Calculations on CsNaAu2Te2 (Ibam) with r2SCAN, of the electrons alone, at long wavelengths yield a n_max − n_min of 0.941.
With DFT (PBEsol), we obtain for RhGaGe (F-43m) (wavelength: 800, thickness: 10) a lowest plasma energy Ep over electric-field directions of 7.11 eV, a reflectance at 800 nm of 71 %, a plasmonic quality factor −ε1/ε2 at 800 nm of 0.95, a lightness in CIE L*a*b* colour space of 75, a redness (a*) of 0.00 and a b* of -5.
Calculations on antifluorite lithium selenide with vdW-DF3-opt2 yield a magnetization M of 0.00 μB/atom.
With r2SCAN+rVV10, we obtain for IrI2Cl (C2/m) a heat of formation of -0.36 eV/atom.
With r2SCAN+rVV10, we obtain for CaTcSi (P4/nmm) a ρ of 4.53 g/cc, an E_hull (compound itself excluded from the hull) of 82 meV per atom, a cohesive energy of the solid of 4.98 eV/atom and an electronic density of states at the Fermi level N(EF) of 0.52 per eV per atom.
With r2SCAN+rVV10, we obtain for Cs3Nb(O2)4 (I-42m) a calculated minimum vertical gap between the valence and conduction bands of 3.57 eV.
Calculations on CuGa2Si2As5 (P1) with HSE06 hybrid DFT yield a calculated minimum vertical gap between the valence and conduction bands of 1.48 eV, a ρ of 4.89 g/cc and an E_hull (compound itself excluded from the hull) of 0 meV per atom.
Calculations on Zr3TlC (Pm-3m) with r2SCAN meta-GGA yield a hyperbolic bandwidth of 0.00 eV, a C*ab of 8, a lightness in CIE L*a*b* colour space of 78, a redness (a*) of -3, a b* of -7 and a lowest plasma energy Ep over electric-field directions of 3.11 eV.
With vdW-DF-cx, we obtain for LiPtH (P4/mmm) a heat of formation of -0.41 eV/atom.
With r2SCAN+rVV10, from the Fermi surface, we obtain for YAgSb2 (P4/nmm) a mean plasma energy ħω_p of 4.58 eV.
With r2SCAN meta-GGA, we obtain for ZrZnInAl (Pmmm) a heat of formation of -0.41 eV/atom.
Calculations on ZnIn2SnN4 (Pc) with Boltzmann equation in r2SCAN yield a wave-like tunneling fraction of the lattice thermal conductivity at 300 K from the Boltzmann transport equation with r2SCAN of 0.0 %, an average lattice thermal conductivity at 300 K (r2SCAN) of 45.3 W/(m·K), a ratio of κL in the most conductive direction to that in the least conductive at 300 K (Boltzmann transport, r²SCAN) of 1.16, a lowest directional κL at 300 K (r2SCAN, phonon BTE) of 42.89 W/(m·K) and a mean ratio of phonon line width to phonon frequency at 300 K (DFT-BTE, r2SCAN) of 0.4 %.
With r2SCAN+rVV10, we obtain for BaZnGeF (P4/nmm) an atomic volume of 21.3 Å^3/atom.
With r2SCAN+rVV10, we obtain for MoO3·2H2O (P21) a heat of formation of -1.47 eV/atom. Measurements on H2MoO4(H2O) (yellow, P21/c) find a formation enthalpy of -1359.8 kJ/mol.
Calculations on Cs2AuP (Cmcm) with r2SCAN+rVV10 yield a magnetization M of 0.00 μB/atom.
With r2SCAN meta-GGA, we obtain for PbMo2S4 (R-3m) an atomic volume of 21.3 Å^3/atom.
Calculations on LiPO3 (Pna21) with r2SCAN+rVV10 yield a heat of formation of -2.46 eV/atom. In experiments on LiPO3 (monoclinic, P2/c), the formation enthalpy is -1254.8 kJ/mol (298 K).
Calculations on Ce2N2S (P-3m1) (temperature: 300) with Boltzmann equation in PET-OMat, on a structure that the potential relaxed and DFT didn't yield a mean phonon thermal conductivity κph at 300 K from the Peierls-Boltzmann equation with a learned interatomic potential of 12.35 W/(m·K), a lattice thermal conductivity along the most conductive direction at 300 K from the Boltzmann transport equation with a machine-learned potential of 14.02 W/(m·K), a smallest eigenvalue of κ_lat (ML potential, phonon BTE, T = 300 K) of 9.02 W/(m·K), a ratio of maximum to minimum directional lattice thermal conductivity at 300 K from the Boltzmann transport equation with a machine learning interatomic potential of 1.55, an orientation-averaged phonon thermal conductivity at 300 K excluding phonon-isotope scattering (BTE with MLIP force constants) of 12.40 W/(m·K) and a phonon ⟨Γ/ω⟩ at 300 K (MLIP, BTE) of 1.5 %.
Calculations on cesium hydride (CsH) (Cmcm) with r2SCAN+rVV10 yield a ρ of 3.94 g/cc, an E_hull (compound itself excluded from the hull) of 16 meV per atom and a cohesive energy of the solid of 1.84 eV/atom. When CsH (Fm-3m) is measured, the density is 3.4 g/cm³ (298 K) and the cohesive energy is 82 kcal/mol (atomization energy per formula unit).
With r2SCAN+rVV10, we obtain for La3AgSiSe7 (P63) (temperature: 300) a highest principal lattice thermal conductivity (LTC) at 300 K from an r2SCAN phonon BTE calculation of 2.42 W/(m·K), an isotope-pure κph at T = 300 K, averaged over directions (BTE, r2SCAN) of 1.72 W/(m·K), a relative weight of four-phonon processes in the scattering of heat-conducting phonons at 300 K (r2SCAN Boltzmann transport) of 7 % and a r2SCAN BTE mean free path Λ50 at 50% thermal conductivity accumulation at 300 K of 26.9 nm.
With r2SCAN+rVV10, we obtain for BaPb2S3 (Pmmn) an electron density-of-states effective mass of 0.84 m_0, a lightest principal electron mass of 0.38 m_0, a heaviest principal electron mass of 1.58 m_0, an interband spacing to the next-higher band at the electron band edge of 0.07 eV, a m*_DOS,h of 0.97 m_0 and a smallest principal effective mass of holes of 0.35 m_0.
With r2SCAN+rVV10, we obtain for SrAgSn (P63/mmc) a ρ of 6.19 g/cc, an E_hull (compound itself excluded from the hull) of 73 meV per atom, a cohesive energy of the solid of 3.37 eV/atom and an electronic density of states at the Fermi level N(EF) of 0.53 per eV per atom.
With DFT-LDA, we obtain for BaMgPt (Pnma) a heat of formation of -0.69 eV/atom.
Calculations on TiNb2Re (F-43m) with r2SCAN meta-GGA yield a ρ of 10.60 g/cc, a cohesive energy of the solid of 6.46 eV/atom and an electronic density of states at the Fermi level N(EF) of 1.11 per eV per atom.
Calculations on ScCuAs2 (P4/nmm) with DFT (PBEsol) yield a heat of formation of -0.76 eV/atom.
With phonons alone in PBEsol, at 300 K, we obtain for Hf2TaTc2Ir (P4/mmm) a 300 K mean free path of conduction electrons of 20.1 nm.
With r2SCAN, for the best-conducting or the mean polarisation, we obtain for PbNb3S6 (P63/mcm) a threshold energy for interband transitions to give ε″ = 1 (most conductive or averaged polarisation) of 0.34 eV and an energy of the first plasmon for the polarisation of highest conductivity or averaged over polarisations of 0.77 eV.
With HSE06 hybrid DFT, we obtain for CuAu-ordered copper indium sulfide a calculated minimum vertical gap between the valence and conduction bands of 1.12 eV. In experiments on CuInS2 (chalcopyrite, I-42d), the band gap is 1.5 eV.
With r2SCAN+rVV10, we obtain for Ba2ZnP2 (Ibam) a magnetization M of 0.00 μB/atom.
Calculations on NbMoS3 (P21/m) with r2SCAN meta-GGA yield a heat of formation of -1.01 eV/atom.
With r2SCAN, from the elastic constants, we obtain for HfZrN2Se (P-6m2) a compressional wave speed in the polycrystal of 5.69 km/s, a transverse elastic wave velocity vt of the polycrystalline material of 3.05 km/s and a Debye temperature θD calculated from elastic constants of 410 K.
With r2SCAN meta-GGA, we obtain for NaSmGeS4 (P21) a ρ of 3.56 g/cc and an E_hull (compound itself excluded from the hull) of 3 meV per atom.